formula	system	theory	remark	result
bare CoSi2(111), ending in a Si-Co-Si trilayer	surface Co atom (bonded to H and 7 Si; 0.6 Å below the adsorbate-free surface's top heavy atom) beside reacted H2Se (split into HSe (on Co and Si) and H (on Co)), coverage 0.91 per nm²	r2SCAN ΔSCF on r2SCAN+rVV10 geometries	its lab check passed, but had no case like this; other products may be lower	Co 2p3/2 binding energy shift relative to the substrate peak 0.02 eV; initial-state Co 2p3/2 chemical shift referenced to the substrate signal 0.10 eV; core-hole screening contribution to the Co 2p3/2 BE shift relative to the substrate signal -0.08 eV
bare Co(0001) surface	surface Co atom (bonded to 9 Co, and to Cl and Mo of the adsorbate; 0.1 Å above the adsorbate-free surface's top heavy atom; one of 4 alike) beside intact adsorbed MoCl5, areal coverage of 1.19 per square nanometer	RPBE ΔSCF on r2SCAN+rVV10 geometries	its lab check passed, but had no case like this; at best metastable, as a reacted form is lower; about the mean of a spin-split line	Co 2p3/2 binding energy shift relative to the substrate peak -0.18 eV